DFT results

compound; symmetry; theory; remark; formation energy [eV per atom]; experiment
K2PdCl4; P4/mmm; DFT (r2SCAN); -; -1.6; formation enthalpy = -1083.6 kJ/mol (single crystal, 298 K)
zinc-blende SiGe; F-43m; LAK; -; 0.0; -
AlIn₂P₂As; #8; DFT-LDA; doubtful: it includes the strain energy of another functional's geometry; -0.3; -
Hg3Zn3SeTe5; P3m1; PET-MAD-S 1.6 (machine-learned potential); -; -0.4; -
LiLuSTe; P3m1; LDA+SOC; -; -1.6; -
Ba6SeSTe4; C2/m; PET-MAD-S 1.6 (machine-learned potential); -; -2.2; -
Ru₂YSb₂; #139; DFT (r2SCAN); -; -0.5; -
GaIn₂Zn₃Pd₃Rh₃; #35; DFT-LDA; doubtful: it includes the strain energy of another functional's geometry; -0.5; -
ordered Mg₀.₈Zn₀.₂Te; #160; AM05; -; -0.7; -
ordered YTiSi₀.₅Ge₀.₅; #74; DFT (r2SCAN); -; -0.8; -
RhCuS₂; #166; optB88-vdW; -; -0.5; -
hexagonal Y₂O₂S; -; LAK; -; -3.6; -
Ag₂Na₄Rb₂S₃O; #6; hybrid DFT (HSE06); -; -0.9; -
ordered Mg₀.₅Hg₀.₂₅Zn₀.₂₅Te₀.₅S₀.₅; #42; DFT (r2SCAN); -; -0.9; -
PdIn2; I4/mcm; r²SCAN+SOC; -; -0.4; -
Ta7Ir; Pm-3; PET-MAD-S 1.6 (machine-learned potential); -; -0.2; -
ordered Ga₀.₄Al₀.₆Sb; #160; TPSS; doubtful: it includes the strain energy of another functional's geometry; -0.1; -
IrScLa; #129; rSCAN; -; -0.8; -
ordered Hf₀.₅Zr₀.₅As₀.₅P₀.₅; #186; DFT-LDA; doubtful: it includes the strain energy of another functional's geometry; -1.4; -
PdAs2; C2/c; DFT-LDA; -; -0.3; -
Zr₂ScN; #65; PET-MAD-S 1.6 (machine-learned potential); -; -1.0; -
GeO₂; #205; WC; -; -1.6; GeO2 (phase not stated): formation enthalpy = -580 kJ/mol (298 K)
Al₂SrO₄; #5; MS0; -; -3.3; Al2SrO4 (P21): formation enthalpy = -2340.5 kJ/mol (298 K)
PbZn3TeSSe2; Cm; DFT-LDA; -; -0.5; -
ZnCa₄; #139; AM05; -; 0.0; -
AlIn₂NSb₂; #119; rSCAN; -; 0.1; -
Rh₅Ta₃; #38; PET-MAD-S 1.6 (machine-learned potential); -; -0.5; -
CaPb₂S₃; #164; DFT-LDA; -; -1.2; -
Ba4BiTe2Br; I4/mmm; DFT (r2SCAN); -; -1.9; -
NbV₄B₄; #87; WC; doubtful: it includes the strain energy of another functional's geometry; -0.4; -
Sn₂MgBeP₄; #121; rVV10; -; -0.3; -
ordered Cd₀.₂₅Zn₀.₇₅Se₀.₂₅Te₀.₇₅; #25; r²SCAN+rVV10; -; -0.6; -